Simulation summary

AgAs3Ca2Pd4 in No. 115 by r2SCAN => absorption cross section per particle volume (C_abs/V) for a small sphere immersed in water, 400 to 700 nm 25 μm²/μm³, absorption cross section per particle volume (C_abs/V) for a small sphere immersed in water, 700 to 1350 nm 8.1 μm²/μm³
CIn2NY4 in No. 164 by r2SCAN => plasma energy 3.67 eV, rms Fermi velocity ⟨v_F²⟩^(1/2) 5.18 ×10⁵ m/s, electrical resistivity times electron MFP 21.4 ×10⁻¹⁶ Ω m², plasma frequency along the direction where it is lowest 0.66 eV, ħω_p (max) 4.47 eV, product of resistivity and electron mean free path along the most favourable axis 14.5 ×10⁻¹⁶ Ω m²
SrPd3Tl2 in P6/mmm by r2SCAN => resistivity × MFP, worst axis 56.5 ×10⁻¹⁶ Ω m²
Cu4Ag3 in I4/mmm by r2SCAN => calculated band gap 0.00 eV
HfPd9Zn2 in No. 123 by r2SCAN => absorption cross section per particle volume (C_abs/V) for a small sphere immersed in water, 400 to 700 nm 12 μm²/μm³, absorption cross section per particle volume (C_abs/V) for a small sphere immersed in water, 700 to 1350 nm 6.2 μm²/μm³
I2Rb in No. 139 by r2SCAN => r²SCAN bandgap excluding SOC 1.68 eV
HgIF in P21/m by r2SCAN+rVV10 => mercury 5d occupation number per atom 9.9, mean energy of the filled mercury 5d states measured from the valence band edge -5.79 eV, iodine 5p occupation number per atom 5.4, mean energy of the filled iodine 5p states measured from the valence band edge -1.59 eV, fluorine 2p occupation number per atom 5.7, mean energy of the filled fluorine 2p states measured from the valence band edge -3.85 eV
GeHfZn in No. 139 by r2SCAN (remark: metallic, and in good metals electrons carry most of the heat) => B/G 2.05, longitudinal acoustic velocity 4.43 km s⁻¹, shear-wave speed c_s 2.41 km s⁻¹, mean acoustic wave velocity 2.68 km s⁻¹, θ_D 311 K, lower limit of lattice thermal conductivity 0.78 W m-1 K-1
KTl2BS3 in P21/m by r2SCAN+rVV10 => sulfur 3p occupation number per atom 4.6, mean energy of the filled sulfur 3p states measured from the valence band edge -2.50 eV
C2InV4Zn in No. 187 by r2SCAN => E_form -0.43 eV/atom
Cs2FH5Si in No. 107 by r2SCAN => B/G 2.18, longitudinal acoustic velocity 2.93 km s⁻¹, shear-wave speed c_s 1.56 km s⁻¹, mean acoustic wave velocity 1.74 km s⁻¹, θ_D 199 K, lower limit of lattice thermal conductivity 0.49 W m-1 K-1
PdPt4Y in No. 216 by r2SCAN => imaginary part of the interband dielectric function at 0.5 eV 93, imaginary part of the interband dielectric function at 0.75 eV 56, imaginary part of the interband dielectric function at 1 eV 52, imaginary part of the interband dielectric function at 1.25 eV 38, imaginary part of the interband dielectric function at 1.5 eV 30, imaginary part of the interband dielectric function at 2 eV 30